First-principles data

Calculations on aqueous-phase scission of the silicon–oxygen bond in Si(OH)₂F-OSiH₃ (a molecular model for SiO₂) by H₃PO₄ (microsolvated by 6 extra waters, 1 mol/L etchant, associative route) with LC-ωPBE-D3(BJ)/SMD//B3LYP-D4 (remark: this method missed its lab check; the change with temperature is unreliable) yield a log10 k (Eyring, per bond, k in s⁻¹, 80 °C, 1 M etchant) of 1.8 and a log10 k (Eyring, per bond, k in s⁻¹, 160 °C, 1 M etchant) of 1.8.

Calculations on the aqueous cleavage of the Si-O bond of SiF3-OSi(OH)3 (a cluster model of SiO2) by F⁻ (no further explicit waters, etchant at 1 mol/L, associative path) with ωB97M-V/C-PCM//B3LYP-D4 (remark: this method missed its lab check; the change with temperature is unreliable; rough, as its top isn't a saddle; with so few waters the barrier may be far off) yield a log10 k (Eyring, per bond, k in s⁻¹, 80 °C, 1 M etchant) of -11.5.

With PBE0-D3(BJ)/SMD//B3LYP-D4, we obtain for Hf-N bond breaking by aqueous HF etchant on surface-oxidized Hf nitride (surface cluster model HfF₃-NHHf(OH)₃) (3 additional explicit water molecules, 1 M etchant, pathway in which the metal first binds the incoming group) (remark: this method missed its lab check; the change with temperature is unreliable; the metal has fewer neighbors than in many solids, so may react far more easily than its film; the metal may hold too few waters; ωB97M-V's barriers on metals are below measured ones; forms with a further bridge, which can be much lower, were left out) a log10 k (Eyring, per bond, k in s⁻¹, 80 °C, 1 M etchant) of 3.4.

With LC-ωPBE-D3(BJ)/SMD//B3LYP-D4, we obtain for the aqueous reaction of HF with Si(OH)₃–NHSiH₃ (a molecular model of silicon nitride) to cleave the Si–N linkage (no added explicit water, 1 mol L⁻¹ etchant, associative reaction path) (remark: this method missed its lab check; the change with temperature is unreliable; ωB97M-V's Si-N barriers are far below those from measured etch rates) a log10 k (Eyring, per bond, k in s⁻¹, 80 °C, 1 M etchant) of 4.6.

Calculations on Sc–N bond cleavage in Sc(OH)F(H₂O)-NHSc(OH)₂(H₂O) (a cluster model of ScN) by HF₂⁻ in aqueous solution (3 additional explicit water molecules, 1 M etchant, pathway in which the metal first binds the incoming group) with r2SCAN-D4/SMD//B3LYP-D4 (remark: this method missed its lab check; the change with temperature is unreliable; the metal has fewer neighbors than in many solids, so may react far more easily than its film; the metal may hold too few waters; ωB97M-V's barriers on metals are below measured ones; forms with a further bridge, which can be much lower, were left out) yield a log10 k (Eyring, per bond, k in s⁻¹, 80 °C, 1 M etchant) of 7.0.

With r2SCAN-D4/SMD//B3LYP-D4, we obtain for Sn–O bond cleavage in Sn(OH)-OSnOH (a cluster model of SnO) by OH⁻ in aqueous solution (microsolvated by 3 additional H2O, c(etchant) = 1 mol/L, bond hydrolysis) (remark: this method missed its lab check; the change with temperature is unreliable; rough, as its top isn't a saddle; the metal has fewer neighbors than in many solids, so may react far more easily than its film; the metal may hold too few waters; ωB97M-V's barriers on metals are below measured ones; forms with a further bridge, which can be much lower, were left out) a log10 k (Eyring, per bond, k in s⁻¹, 80 °C, 1 M etchant) of 8.5.

With r2SCAN-D4/SMD//B3LYP-D4, we obtain for the reaction of H₃O⁺(aq) with the AlSb model cluster Al(OH)₂(H₂O)-SbH₂ that hydrolyzes the Al–Sb bond (microsolvated by 3 additional H2O, c(etchant) = 1 mol/L, bond hydrolysis) (remark: this method missed its lab check; the change with temperature is unreliable; the metal has fewer neighbors than in many solids, so may react far more easily than its film; the metal may hold too few waters; ωB97M-V's barriers on metals are below measured ones) a log10 k (Eyring, per bond, k in s⁻¹, 80 °C, 1 M etchant) of 7.9 and a log10 k (Eyring, per bond, k in s⁻¹, 160 °C, 1 M etchant) of 7.7.

Calculations on the aqueous cleavage of the Si-O bond of Si(OSiH3)(OH)2-OSiH3 (a cluster model of SiO2) by H3PO4 (4 further explicit waters, etchant at 1 mol/L, associative path) with LC-ωPBE-D3(BJ)/SMD//B3LYP-D4 (remark: this method missed its lab check; the change with temperature is unreliable) yield a log10 k (Eyring, per bond, k in s⁻¹, 80 °C, 1 M etchant) of 1.3 and a log10 k (Eyring, per bond, k in s⁻¹, 160 °C, 1 M etchant) of 1.4.

Calculations on aqueous germanium–hydrogen bond oxidation in the GeH₂(SiH₃)–H cluster model of SiGe with H₂SO₅ as the oxidant (one-step oxidation mechanism, with 3 additional explicit waters, etchant as a preformed complex at 1 M) with ωB97M-V/C-PCM//B3LYP-D4 (remark: this method missed its lab check; the change with temperature is unreliable; B3LYP-D4 and ωB97M-V disagree, so the saddle may be misplaced; probably too high, as this functional overestimates saddles with a long O-O bond; ωB97M-V's barriers for Ge and SiGe are far above those from measured etch rates) yield a decadic logarithm of the Eyring–Polanyi rate per bond in s⁻¹ at 80 °C with the pre-formed etchant complex at 1 mol dm⁻³ of -10.4 and a decadic logarithm of the Eyring–Polanyi rate per bond in s⁻¹ at 130 °C with the pre-formed etchant complex at 1 mol dm⁻³ of -8.5.

Calculations on the aqueous oxidation of the Ge-Ge bond of Ge(SiH3)2(OH)-GeH3 (a cluster model of SiGe) by H2O2 (3 further explicit waters, etchant at 1 mol/L, one-step oxidation) with ωB97M-V/C-PCM//B3LYP-D4 (remark: this method missed its lab check; the change with temperature is unreliable; ωB97M-V's barriers for Ge and SiGe are far above those from measured etch rates) yield a log10 k (Eyring, per bond, k in s⁻¹, 80 °C, 1 M etchant) of -10.6.

With LC-ωPBE-D3(BJ)/SMD//B3LYP-D4, we obtain for Ge–Si bond cleavage in Ge(SiH₃)(OH)₂-SiH₃ (a cluster model of SiGe) by OH⁻ in aqueous solution (no added explicit water, 1 mol L⁻¹ etchant, associative reaction path) (remark: this method missed its lab check; the change with temperature is unreliable; with so few waters the barrier may be far off; ωB97M-V's barriers for Ge and SiGe are far above those from measured etch rates) a log10 k (Eyring, per bond, k in s⁻¹, 80 °C, 1 M etchant) of 4.1.

Calculations on the aqueous cleavage of the Si-O bond of Si(OH)3-OB(OH)3⁻ (a cluster model of borosilicate glass) by two HF (3 additional explicit water molecules, 1 M preassociated etchant, associative pathway) with LC-ωPBE-D3(BJ)/SMD//B3LYP-D4 (remark: this method missed its lab check; the change with temperature is unreliable) yield a decadic logarithm of the Eyring–Polanyi rate per bond in s⁻¹ at 80 °C with the pre-formed etchant complex at 1 mol dm⁻³ of 3.6.

Calculations on the splitting of the B–O bond of B(OH)₂-OSi(OH)₃ (a molecular model of borosilicate glass) on reaction with H₃PO₄ in water (microsolvated by 6 extra waters, 1 mol/L etchant, associative route) with LC-ωPBE-D3(BJ)/SMD//B3LYP-D4 (remark: this method missed its lab check; the change with temperature is unreliable) yield a log10 k (Eyring, per bond, k in s⁻¹, 80 °C, 1 M etchant) of 2.4 and a log10 k (Eyring, per bond, k in s⁻¹, 160 °C, 1 M etchant) of 2.3.

With PBE0-D3(BJ)/SMD//B3LYP-D4, we obtain for the silicon nitride wet-etch step in which aqueous F⁻ with NH₄⁺ breaks the Si-N bond of the model cluster Si(NH₂)(OH)₂-NHSiH₃ (3 additional explicit water molecules, 1 M preassociated etchant, associative pathway) (remark: this method missed its lab check; the change with temperature is unreliable; probably overstates the barrier, as another protonated group would leave first; ωB97M-V's Si-N barriers are far below those from measured etch rates) a decadic logarithm of the Eyring–Polanyi rate per bond in s⁻¹ at 80 °C with the pre-formed etchant complex at 1 mol dm⁻³ of 4.8.

With ωB97M-V/C-PCM//B3LYP-D4, we obtain for the aqueous cleavage of the Si-Si bond of SiH3-SiH3 (a cluster model of silicon) by OH⁻ (4 further explicit waters, etchant at 1 mol/L, associative path) (remark: this method missed its lab check; the change with temperature is unreliable) a log10 k (Eyring, per bond, k in s⁻¹, 80 °C, 1 M etchant) of 5.5.

Calculations on the aqueous oxidation of the Si-Si bond of Si(SiH3)(OH)2-SiH3 (a cluster model of silicon) by H2O2 (no further explicit waters, etchant at 1 mol/L, one-step oxidation) with ωB97M-V/C-PCM//B3LYP-D4 (remark: this method missed its lab check; the change with temperature is unreliable; probably too high, as this functional overestimates saddles with a long O-O bond) yield a log10 k (Eyring, per bond, k in s⁻¹, 80 °C, 1 M etchant) of -8.4.

With r2SCAN-D4/SMD//B3LYP-D4, we obtain for water-induced Al–N bond scission in aqueous Al(OH)₂(H₂O)-NHAl(OH)₂(H₂O) (a molecular model of AlN) (neat H₂O, hydrolytic route, 3 added explicit H₂O) (remark: this method missed its lab check; the change with temperature is unreliable; the metal has fewer neighbors than in many solids, so may react far more easily than its film; the metal may hold too few waters; ωB97M-V's barriers on metals are below measured ones; forms with a further bridge, which can be much lower, were left out) a log10 of the pseudo-first-order Eyring rate constant per bond in s⁻¹ at 80 °C in pure water of 5.1 and a log10 of the pseudo-first-order Eyring rate constant per bond in s⁻¹ at 160 °C in pure water of 5.8.

With r2SCAN-D4/SMD//B3LYP-D4, we obtain for the wet-chemical oxidation of silicon by an aqueous NH₃/H₂O₂ mixture as modeled at the Si-Si bond of the SiHF₂-SiH₃ cluster (3 additional explicit water molecules, 1 M preassociated etchant, stepwise oxidation) (remark: this method missed its lab check; the change with temperature is unreliable) a decadic logarithm of the Eyring–Polanyi rate per bond in s⁻¹ at 80 °C with the pre-formed etchant complex at 1 mol dm⁻³ of 7.9.

With ωB97M-V/C-PCM//B3LYP-D4, we obtain for the aqueous cleavage of the Si-O bond of Si(CH3)2(OH)-OSi(OH)3 (a cluster model of a low-k organosilicate) by two HF (3 further explicit waters, etchant at 1 mol/L, its parts already together, associative path) (remark: this method missed its lab check; the change with temperature is unreliable) a decadic logarithm of the Eyring–Polanyi rate per bond in s⁻¹ at 80 °C with the pre-formed etchant complex at 1 mol dm⁻³ of 0.9.

Calculations on HF₂⁻-mediated cleavage of the Si-O bond of Si(OH)F₂-OH in water (microsolvated by 3 extra waters, 1 mol/L etchant, associative route) with r2SCAN-D4/SMD//B3LYP-D4 (remark: this method missed its lab check; the change with temperature is unreliable) yield a log10 k (Eyring, per bond, k in s⁻¹, 80 °C, 1 M etchant) of 9.1.

Calculations on the aqueous oxidation of the Si-C bond in Si(OH)₂F-CH₂SiH₃, a cluster model of SiC or SiCO, by the HO₂⁻ anion (extra explicit H2O: 3, etchant: 1 mol/L, reaction type: multistep oxidation) with ωB97M-V/C-PCM//B3LYP-D4 (remark: this method missed its lab check; the change with temperature is unreliable; probably too high, as this functional overestimates saddles with a long O-O bond) yield a log10 k (Eyring, per bond, k in s⁻¹, 80 °C, 1 M etchant) of -6.5.

Calculations on aqueous-phase scission of the germanium–selenium bond in GeH₂(OH)-SeGeH₃ (a molecular model for GeSe) by HF (microsolvated by 3 extra waters, 1 mol/L etchant, associative route) with LC-ωPBE-D3(BJ)/SMD//B3LYP-D4 (remark: this method missed its lab check; the change with temperature is unreliable) yield a log10 k (Eyring, per bond, k in s⁻¹, 80 °C, 1 M etchant) of 1.5.

With ωB97M-V/C-PCM//B3LYP-D4, we obtain for the reaction in which HF₂⁻, accompanied by NH₄⁺, splits the Si–N bond of the silicon nitride model fragment Si(NH₂)(OH)₂-NH₂ in an aqueous medium (3 additional explicit water molecules, 1 M preassociated etchant, associative pathway) (remark: this method missed its lab check; the change with temperature is unreliable; ωB97M-V's Si-N barriers are far below those from measured etch rates) a decadic logarithm of the Eyring–Polanyi rate per bond in s⁻¹ at 80 °C with the pre-formed etchant complex at 1 mol dm⁻³ of 6.8.

Calculations on Sc–O bond cleavage in Sc(OH)F(H₂O)-OSc(OH)₂(H₂O) (a cluster model of Sc₂O₃) by OH⁻ in aqueous solution (microsolvated by 3 additional H2O, c(etchant) = 1 mol/L, bond hydrolysis) with r2SCAN-D4/SMD//B3LYP-D4 (remark: this method missed its lab check; the change with temperature is unreliable; the metal has fewer neighbors than in many solids, so may react far more easily than its film; the metal may hold too few waters; ωB97M-V's barriers on metals are below measured ones; forms with a further bridge, which can be much lower, were left out) yield a log10 k (Eyring, per bond, k in s⁻¹, 80 °C, 1 M etchant) of 8.2.